Calculated properties

At the binary-encounter-Bethe (BEB) theory on Hartree-Fock orbitals with an ωB97M-V threshold level, gaseous SiHFBrI (name: bromofluoroiodosilane) (remark: not checked against measurements) shows an electron-impact total ionization cross section (TICS) at 100 eV of 11.6 Å², an electron-impact total ionization cross section (TICS) at 200 eV of 8.87 Å², an electron-impact total ionization cross section (TICS) at 500 eV of 5.08 Å² and an electron-impact total ionization cross section (TICS) at 1000 eV of 3.05 Å².
At the binary-encounter-Bethe (BEB) theory on Hartree-Fock orbitals with an ωB97M-V threshold level, gaseous LaCl3(NCMe) (name: (acetonitrile)trichlorolanthanum) (remark: not checked against measurements; Hartree-Fock's electronic state may differ from DFT's) shows an electron-impact total ionization cross section (TICS) at 100 eV of 19.8 Å², an electron-impact total ionization cross section (TICS) at 200 eV of 15.4 Å², an electron-impact total ionization cross section (TICS) at 500 eV of 8.89 Å² and an electron-impact total ionization cross section (TICS) at 1000 eV of 5.35 Å².
At the binary-encounter-Bethe (BEB) theory on Hartree-Fock orbitals with an ωB97M-V threshold level, gaseous ClO (name: chlorine monoxide) (remark: not checked against measurements) shows an electron-impact total ionization cross section (TICS) at 100 eV of 4.17 Å², an electron-impact total ionization cross section (TICS) at 200 eV of 3.47 Å², an electron-impact total ionization cross section (TICS) at 500 eV of 2.11 Å² and an electron-impact total ionization cross section (TICS) at 1000 eV of 1.29 Å².
According to binary-encounter-Bethe (BEB) theory on Hartree-Fock orbitals with an ωB97M-V threshold, gaseous Mg(O2CH)2 (name: bis(formato)magnesium) (remark: not checked against measurements) has an electron-impact total ionization cross section (TICS) at 100 eV of 10.3 Å², an electron-impact total ionization cross section (TICS) at 200 eV of 8.89 Å², an electron-impact total ionization cross section (TICS) at 500 eV of 5.58 Å² and an electron-impact total ionization cross section (TICS) at 1000 eV of 3.48 Å².
At the binary-encounter-Bethe (BEB) theory on Hartree-Fock orbitals with an ωB97M-V threshold level, gaseous CoCl2 (name: cobalt dichloride) (remark: not checked against measurements; Hartree-Fock's electronic state may differ from DFT's) shows an electron-impact total ionization cross section (TICS) at 100 eV of 8.80 Å², an electron-impact total ionization cross section (TICS) at 200 eV of 7.13 Å², an electron-impact total ionization cross section (TICS) at 500 eV of 4.34 Å² and an electron-impact total ionization cross section (TICS) at 1000 eV of 2.69 Å².
At the binary-encounter-Bethe (BEB) theory on Hartree-Fock orbitals with an ωB97M-V threshold level, gaseous SeOBr2 (name: dibromooxoselenium) (remark: not checked against measurements) shows an electron-impact total ionization cross section (TICS) at 100 eV of 11.4 Å², an electron-impact total ionization cross section (TICS) at 200 eV of 8.92 Å², an electron-impact total ionization cross section (TICS) at 500 eV of 5.15 Å² and an electron-impact total ionization cross section (TICS) at 1000 eV of 3.10 Å².
At the binary-encounter-Bethe (BEB) theory on Hartree-Fock orbitals with an ωB97M-V threshold level, gaseous Si(nPr)F3 (name: trifluoro(propyl)silane) (remark: not checked against measurements) shows an electron-impact total ionization cross section (TICS) at 100 eV of 12.2 Å², an electron-impact total ionization cross section (TICS) at 200 eV of 10.4 Å², an electron-impact total ionization cross section (TICS) at 500 eV of 6.48 Å² and an electron-impact total ionization cross section (TICS) at 1000 eV of 4.03 Å².
At the binary-encounter-Bethe (BEB) theory on Hartree-Fock orbitals with an ωB97M-V threshold level, gaseous CoCl2(NH2) (name: amidodichlorocobalt) (remark: not checked against measurements; Hartree-Fock's electronic state may differ from DFT's) shows an electron-impact total ionization cross section (TICS) at 100 eV of 10.8 Å², an electron-impact total ionization cross section (TICS) at 200 eV of 8.79 Å², an electron-impact total ionization cross section (TICS) at 500 eV of 5.32 Å² and an electron-impact total ionization cross section (TICS) at 1000 eV of 3.29 Å².